First-principles data

gas-phase dissociative electron attachment e⁻ + AlMe2(hfac) → AlMe(hfac)⁻ + CH3, hfac: hexafluoroacetylacetonato
functional: B2GP-PLYP-D3(BJ)//ωB97X-D3(BJ)
remark: not checked against measurements; a ground state's spin is unsure
thermochemical threshold energy at 0 K: 1.12 eV

H2S adsorbed on bare Si(111), with adatoms and rest atoms (2×2), coverage 0.65 per nm², reacted: split into SH (on Si) and H (on Si), 1 S-H bond opened
functional: HSE06-D3//r2SCAN+rVV10
remark: the same calculation in r2SCAN+rVV10 missed its lab check; other products may be lower
reactive adsorption energy from the gas (negative if exothermic): -2.42 eV

gas-phase DEA reaction RhI(CO)2 + e⁻ → Rh(CO)2 + I⁻
functional: ωB97M-V//ωB97X-D3(BJ)
remark: not checked against measurements
thermochemical threshold energy at 0 K: -0.39 eV

gaseous ReO2Cl⁻, doublet, anion of: chlorodioxorhenium
functional: ωB97X-D3(BJ)
zero-point energy: 0.182 eV

gas-phase ion-pair formation e⁻ + SiH(OMe) → SiH⁻ + OCH3⁺ (rearranged) + e⁻
functional: ωB97M-V//ωB97X-D3(BJ)
remark: not checked against measurements
thermochemical threshold energy at 0 K: 10.71 eV

MoI* + H* → Mo* + HI* on the silicon-terminated (112) surface of tetragonal MoSi2
functional: RPBE//rev-vdW-DF2
activation barrier from the separately adsorbed reactants: 2.61 eV

free-standing (011) slab of antipolar orthorhombic (Pbca) ZrO2 with 5 cation layers, indexed on a 10.1 × 5.3 × 5.1 Å cell, bare
functional: r2SCAN+rVV10
remark: not checked against measurements
mean bond length in cation layer 1 (counted from the surface, mean of both faces): 2.065 Å
mean bond length in cation layer 2 (counted from the surface, mean of both faces): 2.140 Å
mean bond length in cation layer 3 (counted from the surface, mean of both faces): 2.155 Å

isolated neutral K–Br diatomic system, lowest electronic state found, the interaction energy over the bare nuclei's repulsion
functional: scalar-relativistic r2SCAN
remark: not checked against measurements
screening function (0.2 Å apart): 0.252
screening function (0.25 Å apart): 0.193
screening function (0.3 Å apart): 0.150
screening function (0.35 Å apart): 0.121
screening function (0.4 Å apart): 0.0997
screening function (0.45 Å apart): 0.0811

HfN(100) slab with Hf/N termination and a NH2 adsorbate layer, 1.03 nm² cell
functional: rev-vdW-DF2
remark: not checked against measurements; lies above a mixture of thinner and denser layers in rev-vdW-DF2; the program warned about an electronic state
mean formation energy per adsorbate (3.9 per nm², against NH3(g) and H2(g)): -1.21 eV
mean formation energy per adsorbate (5.8 per nm², against NH3(g) and H2(g)): -1.23 eV

H:Si0.5Ge0.5(100)-(2×1) with both atoms of every dimer singly H-terminated, O atom (in C5H3F6O2; bonded to C, and to Si of the surface; accepting an H bond from O) of reacted hexafluoroacetylacetone (enol) (turned into C5H3F6O2 (with H from the slab, on Si)), coverage 0.82 per nm²
functional: r2SCAN ΔSCF on r2SCAN+rVV10 geometries
remark: not checked against measurements; one random arrangement of the alloy; other products may be lower
core-level O 1s binding-energy shift (relative to O bonded to C in gaseous Hhfac): -1.88 eV
initial-state part of the O 1s shift (relative to O bonded to C in gaseous Hhfac): -0.25 eV
final-state (screening) part of the O 1s shift (relative to O bonded to C in gaseous Hhfac): -1.63 eV

Ru(cyclo[CH2CHCHCHCHCH])(CO)3 adsorbed on Ru(0001) precovered with 7.5 CO per nm², 1.59 nm² cell
functional: rev-vdW-DF2
remark: this method missed its lab check on clean surfaces; an adsorbed state may be short-lived; it binds differently on the clean surface
change in adsorption energy from the clean surface (positive if weaker): 0.75 eV

the gas-phase dissociative electron attachment e⁻ + P(iPr)Cl2 → P(iPr)Cl⁻ + Cl
functional: PBE0-D3(BJ)//ωB97X-D3(BJ)
remark: not checked against measurements
thermochemical threshold energy at 0 K: 2.33 eV

bare W(110), reaction Si(nBu)(OH)3 → Si(nBu)(OH)2* + OH* (Si(nBu)(OH)3 = butyltrihydroxysilane), 1.13 nm² cell, gas at 10 Pa
functional: transition-state theory on r2SCAN+rVV10
remark: this method missed its lab check on sticking probabilities; the adsorbed molecule has a nearly broken bond
Arrhenius activation energy of the reaction from the adsorbed state (250 °C): 0.16 eV
log10 of the prefactor of the reaction from the adsorbed state in s⁻¹ (250 °C): 13.4
log10 of the rate constant of the reaction from the adsorbed state in s⁻¹ (250 °C): 11.9
log10 of the forward rate per site in s⁻¹, ignoring the reverse reaction (250 °C): 4.3

SiH3(NMe2) adsorbed on α-cristobalite SiO2(101) with 4.9 single silanols per nm², coverage 0.61 per nm², intact
functional: RPA+rSE@PBEsol//r2SCAN+rVV10
remark: not checked against measurements
adsorption energy (negative if bound): -0.70 eV

AlN(0001) surface terminated by NH2 on three quarters of the top Al and by NH3 on the remaining quarter, reaction N-H* + Ru(EtCp)2 → N-Ru(EtCp)* + EtCpH (Ru(EtCp)2 = bis(ethylcyclopentadienyl)ruthenium), 1.00 nm² cell, gas at 10 Pa
functional: transition-state theory on HSE06-D3(BJ)//r2SCAN+rVV10
remark: r2SCAN+rVV10 missed its lab check on sticking probabilities; a lower path may exist; crowded by its periodic images; the polar slab has an unscreened field
Arrhenius activation energy of the reaction from the adsorbed state (250 °C): 3.58 eV
log10 of the rate constant of the reaction from the adsorbed state in s⁻¹ (250 °C): -21.5

model native oxide of W: a-WO3, 4.1 OH nm⁻², reaction O-H* + RuCpEt(CO)2 → O-Ru(C5H5)(CO)2* + C2H6 (RuCpEt(CO)2 = dicarbonyl(cyclopentadienyl)(ethyl)ruthenium), 1.46 nm² cell
functional: HSE06-D3(BJ)//r2SCAN+rVV10
remark: r2SCAN+rVV10 missed its lab check on barriers; a lower path may exist; one patch of a glass that a learned potential made
activation barrier (from the adsorbed state): 0.77 eV
transition-state energy (relative to the separated reactants): -0.18 eV

ordered Hf0.5Zr0.5O2 (Pc, No. 7), complex formed by N on the O site and an O-site vacancy, polar orthorhombic phase, Hf and Zr in alternate (001) planes, charge 0, spin 1/2, on the O site with 1 Hf and 2 Zr at a mean 2.11 Å and the O site with 2 Hf and 2 Zr at a mean 2.19 Å, about C1 symmetry, nucleus: O with 2 Hf at 2.04 to 2.13 Å and 1 Zr at 2.16 Å, 3.19 Å from the atom with the most spin
functional: HSE06
principal ¹⁷O hyperfine value (smallest in size): -8.70 MHz
principal ¹⁷O hyperfine value (middle in size): -8.81 MHz
principal ¹⁷O hyperfine value (largest in size): -20.4 MHz
core-polarization part of the isotropic ¹⁷O hyperfine coupling: 2.86 MHz

non-crystalline In-Zn oxide of metal composition In:Zn = 1:1, Zn atom (bonded to 4 O at 1.93 to 2.01 Å), defect-free, quenched sample 3
functional: r2SCAN
remark: such values missed their lab check; a learned potential made the glass
quadrupole coupling C_Q of ⁶⁷Zn: -17.1 MHz
field-gradient asymmetry η: 0.55

reaction IrH(PF3)4(g) + 5/2 (CH3)2NNH2(g) → Ir(s) + 2 HN(CH3)2(g) + 4 PF3(g) + HCN(g) + 2 NH3(g)
functional: CCSD(T) with measured sublimation enthalpies
reaction enthalpy at 298 K: 0.47 eV

β-Si3N4 (P63/m), Ge on Si's site next to interstitial H, charge +1, atom: Si with 4 N at 1.70 to 1.81 Å, 2.2 Å from the defect
functional: r2SCAN ΔSCF
remark: such values missed their lab check; the frozen core may make Si's shifts 10 to 20% too large
core-level Si 2p binding-energy shift (relative to the perfect crystal): 0.88 eV
initial-state part of the Si 2p shift (relative to the perfect crystal): 0.89 eV
final-state (screening) part of the Si 2p shift (relative to the perfect crystal): -0.01 eV

Mo(N(CH3)2)(NH) adsorbed on Mo/N-terminated β-Mo2N(001)
functional: rev-vdW-DF2
remark: this method missed its lab check
formation energy (against Mo(s), CH4(g), NH3(g) and H2(g)): 0.73 eV

Ni(CO)3⁻ + H2O⁺ ion-pair channel of gas-phase Ni(CO)3(OH2) under electron impact
functional: r2SCAN-D4//ωB97X-D3(BJ)
remark: not checked against measurements
thermochemical threshold energy at 0 K: 11.25 eV

free-electron attachment to gas-phase Ni(N2) producing the atomic nickel anion and neutral N2
functional: PBE0-D3(BJ)//ωB97X-D3(BJ)
remark: not checked against measurements
thermochemical threshold energy at 0 K: -0.71 eV

the gas-phase dissociative ionization e⁻ + CFCl3 → CFCl2⁺ + Cl + 2 e⁻
functional: ωB97M-V//ωB97X-D3(BJ)
thermochemical threshold energy at 0 K: 11.33 eV

gaseous SnF4(NH3), name: amminetetrafluorotin
functional: ωB97M-V//ωB97X-D3(BJ)
Sn 5s share of the extra electron's orbital in the relaxed anion: 41 %
F 2p share of the extra electron's orbital in the relaxed anion: 27 %
Sn 5p share of the extra electron's orbital in the relaxed anion: 19 %
N 2p share of the extra electron's orbital in the relaxed anion: 4 %
share of the extra electron's orbital in the relaxed anion that lies outside the free atoms' occupied shells: 5 %
root-mean-square radius of the extra electron's orbital in the relaxed anion: 1.9 Å

oxygen vacancy near the a-SiO2/a-InGaZnO4 interface (model 2), 4.4 Å into the amorphous SiO2 from interface 2, at a site bonded to 2 Si
functional: HISS
remark: one site in one model; the same calculation in HSE06 missed its lab check
effective correlation energy U (charge +1): -2.22 eV

4H-SiC, Mg on the Si site, on the quasi-cubic site of Si, net spin 2 μB at charge 0 and 1 μB at charge -1
functional: DD-r2SCAN
mass-weighted displacement ΔQ between the charge states (0/-1): 0.74 amu^½ Å
largest displacement of an atom between the charge states (0/-1): 0.07 Å

gas-phase dissociation Ti(OtBu) → Ti + OtBu
functional: PBE0-D3(BJ)//ωB97X-D3(BJ)
remark: not checked against measurements; a ground state's spin is unsure
bond dissociation energy at 0 K: 4.05 eV

PdSi (Pnma, No. 62), Si self-interstitial
functional: RPBE
remark: the same calculation in r2SCAN missed its lab check on diffusion in compounds; its lowest form is Si on Pd's site plus Pd interstitial; a lower path may exist
migration barrier (along a): 0.91 eV
activation energy of diffusion, formation plus migration (along a, stoichiometric crystal at 300 °C): 3.12 eV
migration barrier counted from the lowest metastable state on its path (along a): 0.34 eV

a-InGaZnO4 cooled at a rate of 270 × 10¹² K/s, O atom (bonded to 1 In, 1 Ga and 1 Zn; 2.62 Å from the defect) at an O vacancy (charge 0; the missing O was bonded to 2 In, 1 Ga and 1 Zn; nearest metals Ga at 1.6 Å, In at 1.9 Å, Zn at 2.0 Å, In at 2.3 Å and In at 3.6 Å)
functional: r2SCAN
remark: such values missed their lab check; a learned potential made the glass
quadrupole coupling C_Q of ¹⁷O: 4.72 MHz
field-gradient asymmetry η: 0.43

gas-phase reaction ReCl(CO)5 → Re(CO)5 + Cl
functional: ωB97M-V//PBE0-D3(BJ)
bond dissociation enthalpy at 298 K: 363.3 kJ/mol
Gibbs energy of reaction at 298 K and 1 bar: 323 kJ/mol
Gibbs energy of reaction at 500 K and 1 bar: 294 kJ/mol
Gibbs energy of reaction at 700 K and 1 bar: 266 kJ/mol

gas-phase reaction Hf(N(CH3)2)4 → HfH(N(CH3)2)3 + CH3NCH2
functional: RPBE//PBE0-D3(BJ)
remark: the same calculation in ωB97M-V missed its lab check on main-group barriers
activation enthalpy at 298 K (one step): 180.7 kJ/mol